DFT results

Compound  Symmetry  Theory  Interband ε2 (3 eV)  Interband ε2 (5 eV)
Ni5SbTe2  I4/mmm  r2SCAN+rVV10  6.5  6.9